trigonal Se8Te2Zr5 (P3m1) ((0001) biaxial strain, ε = -2%) was studied in optB88-vdW, where its density of states within about 0.4 eV of the Fermi energy equals 0.228 states/eV per atom.
tetragonal BiNiPdSbSr (P4/nmm) was studied in SCAN (remark: doubtful: it includes the strain energy of another functional's geometry), where its formation energy from the elements equals -0.64 eV per atom.
NaTaF6 (P42/mcm) (+6.75% shear strain between [001] and [110]) was studied in WC, where its computed Eg equals 6.08 eV.
tetragonal MgO4Sn3 (P4mm) (P = 2 GPa) was studied in MACE-MPA-0+D3(BJ) (machine-learned potential), where its atomic volume equals 16.4 Å³/atom.